Experiment gives unstrained BaS (Fm-3m) a density of 4.25 g/cm³ (given as specific gravity). B1 barium monosulfide (+0.8% biaxial strain in the (001) plane) was studied in DFT-PBEsol, where its density ρ equals 4.337 g/cc, its mean NN distance equals 3.167 Å, its shortest Ba–X distance (X in the first shell) equals 3.167 Å, its largest Ba–ligand distance in the first coordination shell equals 3.200 Å and its lattice strain Δd/d0 of the (001) planes equals -0.252 %.
Within DFT-PBEsol, ordered Zr0.5Hf0.5N in P-6m2, no. 187 is found to have a density ρ of 10.66 g/cc, a mean NN distance of 2.260 Å, a unit cell dimension a of 3.145 Å, a lattice constant c of 5.416 Å and a ⟨d⟩ from the Hf site to its 6 NNs of 2.255 Å.